## cubic BaCl2 (Fm-3m), +1.5% uniaxial strain along [001]
GGA-PBE results
computed electronic band gap: 5.46 eV

## W3TaS8 (P-6m2)
GGA-PBE results
computed electronic band gap: 0.00 eV

## KYTi2O6 (P4/mmm)
GGA-PBE results
computed electronic band gap: 1.61 eV

## AgO4I (I-42m), +0.5% biaxial strain parallel to (001)
HSE results
computed electronic band gap: 1.70 eV
expt.: unstrained AgO4I (I41/a): band gap = 1.69 eV (direct)

## TlGaSSe (P3m1)
PBE+D3 results
computed electronic band gap: 0.18 eV

## Ru2CSi (P2_1)
GGA-PBE results
computed electronic band gap: 0.00 eV

## WS2 (P6_3/mmc), uniaxial strain ε = +1% along [11-20]
PBE0 results
computed electronic band gap: 2.13 eV
expt.: unstrained WS2 (P63/mmc): band gap = 1.4 eV (bulk, indirect)

## NbMoO5 (Amm2), -1.5% biaxial strain parallel to (001)
GGA-PBEsol results
computed electronic band gap: 0.00 eV

## MgAuF3 (Pm-3m)
DFT-LDA results
computed electronic band gap: 0.00 eV

## Ba2TiSnO6 (Pmm2)
GGA-PBEsol results
computed electronic band gap: 2.00 eV

## TiNbN2 (P321)
GGA-PBEsol results
computed electronic band gap: 0.00 eV

## Ge3SiO8 (Cmmm)
DFT-LDA results
computed electronic band gap: 2.19 eV